## cristobalite-like GeSe₂ (I4̄2d, #122), vanadium on the Ge site
r2SCAN+rVV10 results
vanadium Bader net charge at a total defect charge of +1: 1.45 e
vanadium Bader net charge at a total defect charge of 0: 1.41 e
vanadium Bader net charge at a total defect charge of -1: 1.36 e
vanadium Bader net charge at a total defect charge of -3: 1.35 e

## alpha-quartz SiO2 (P3221), vanadium (V, which isn't a vacancy) on Si's site
r²SCAN results
vanadium Bader net charge at a total defect charge of +1: 2.37 e
vanadium Bader net charge at a total defect charge of 0: 2.19 e
vanadium Bader net charge at a total defect charge of -1: 1.94 e

## wurtzite GaN (P63mc), vanadium (V, which isn't a vacancy) on Ga's site
r²SCAN results
vanadium Bader net charge at a total defect charge of +2: 2.03 e
vanadium Bader net charge at a total defect charge of +1: 1.89 e
vanadium Bader net charge at a total defect charge of 0: 1.69 e

## wurtzite AlN (P63mc), vanadium (V, which isn't a vacancy) on Al's site
r²SCAN results
vanadium Bader net charge at a total defect charge of +2: 2.04 e
vanadium Bader net charge at a total defect charge of +1: 1.89 e
vanadium Bader net charge at a total defect charge of 0: 1.67 e
vanadium Bader net charge at a total defect charge of -1: 1.36 e

## C (Fd3̄m, #227), substitutional vanadium
r²SCAN results
vanadium Bader net charge at a total defect charge of +1: 1.50 e
vanadium Bader net charge at a total defect charge of 0: 1.43 e
vanadium Bader net charge at a total defect charge of -1: 1.25 e